DFT results

Task: estimate the LAK on r2SCAN geometries result for heavily doped Si (Fd-3m) with Zn substituting for 0.781% of the host atoms (3.9×10²⁰ cm⁻³) (non-SOC calculation, ordered array of neutral impurities, host at its undoped r2SCAN lattice constants) (remark: not checked against measurements; its carriers are neither clearly free nor bound; the valence band edge is ill-defined).
Answer: calculated mean energy of the majority-spin impurity band in the gap (above the valence band edge) 0.09 eV, calculated bottom of the majority-spin impurity band in the gap (above the valence band edge) 0.00 eV, calculated top of the majority-spin impurity band in the gap (above the valence band edge) 0.22 eV, filling of the majority-spin impurity band in the gap 62 %, share on Zn of the majority-spin impurity band in the gap 12 % and share on Zn's neighbors of the majority-spin impurity band in the gap 22 %

Q: What does PBEsol on HSE06 geometries give for Ga on As's site next to N on As's site in zinc-blende GaAs (F-43m) (charge +1, spin 1/2, about C1 symmetry, nucleus: Ga with 3 As at 2.43 to 2.45 Å and 1 Ga at 2.56 Å, 2.56 Å from the atom with the most spin) (remark: the isotropic part lacks core polarization)?
A: The isotropic ⁶⁹Ga hyperfine coupling a is 213 MHz and the axial ⁶⁹Ga hyperfine coupling b (A∥ = a + 2b) is 46.8 MHz.

Q: What does ωB97M-V/SMD//B3LYP-D4 give for the second transition state in the aqueous cleavage of the Si-Si bond of SiH(SiH3)2-SiH3 (a cluster model of silicon) by HF (1 further explicit water, etchant at 1 mol/L, associative path; at this point: Si-Si breaks and H transfer)?
A: The Si-Si Wiberg bond order (bond to the leaving group) is 0.40, the intrinsic atomic orbital charge on the central Si is 0.59 e and the intrinsic atomic orbital charge on the leaving Si is -0.10 e.

Q: What does rev-vdW-DF2 on r2SCAN+rVV10 geometries give for the reaction Hf-O + H2 → Hf-H + H-O of one molecule with one Hf-O bond in HfAl2O5 (amorphous) (one representative scissile bond (2.11 Å), attacked Hf centre bound to 7 O, leaving-group O bound to 2 Al and 1 Hf at 100° and 101° to the scissile bond) (remark: the same calculation in r2SCAN+rVV10 missed its lab check on reaction energies; a learned potential made the glass; other bonds change too; the search is unsure in glasses with a metal; the attacked bond doesn't fully break)?
A: The reaction energy (from the free gas and the empty glass, negative if favourable) is 2.24 eV.

Task: estimate the LAK on r2SCAN geometries result for a Zn atom (bonded to 4 O; 2.85 Å from the defect) at an O vacancy (charge +2; the missing O was bonded to 1 In, 1 Ga and 2 Zn; nearest metals Zn at 2.6 Å, In at 2.6 Å, Ga at 2.7 Å, Zn at 2.8 Å and Ga at 3.2 Å) in amorphous indium gallium zinc oxide with an atomic ratio of In:Ga:Zn = 1:1:4 (remark: such values missed their lab check; a learned potential made the glass).
Answer: quadrupole coupling C_Q of ⁶⁷Zn -24.3 MHz

Task: estimate the GGA-PBEsol result for diffusive transport of tin in the bulk of ruthenium (remark: the same calculation in r2SCAN missed its lab check).
Answer: activation energy including any defect formation 5.06 eV

Task: estimate the LAK on r2SCAN geometries result for the nearest metal to an H on metal at interstitial H (charge -1) in non-crystalline In-Ga oxide of metal composition In:Ga = 1:1 (remark: such values missed their lab check; a learned potential made the glass; some sites include a lasting rearrangement of the glass; most sites probably have a lower form).
Answer: size of the quadrupole coupling C_Q of ⁷¹Ga (mean over 20 sites where that is Ga) 19.2 MHz, size of the quadrupole coupling C_Q of ⁷¹Ga (lowest of 20 sites where that is Ga) 9.5 MHz, size of the quadrupole coupling C_Q of ⁷¹Ga (highest of 20 sites where that is Ga) 30.2 MHz, scatter (1σ) of the size of the quadrupole coupling C_Q of ⁷¹Ga (over 20 sites where that is Ga) 6.6 MHz, size of the quadrupole coupling C_Q of ⁷¹Ga (mean over the 7 sites where it's bonded to 3 O and 1 H) 22.4 MHz and size of the quadrupole coupling C_Q of ⁷¹Ga (mean over the 12 sites where it's bonded to 4 O and 1 H) 17.5 MHz

Q: What does DD-PBE0 on HSE06 geometries give for N replacing P complexed with O replacing P in zincblende GaP (F-43m) (charge 0, spin 1/2, about Cs symmetry, nucleus: Ga with 4 P at 2.36 Å, 3.89 Å from the atom with the most spin, mean of 2 alike) (remark: the isotropic part lacks core polarization)?
A: The isotropic ⁶⁹Ga hyperfine coupling a is 77.6 MHz and the axial ⁶⁹Ga hyperfine coupling b (A∥ = a + 2b) is 4.42 MHz.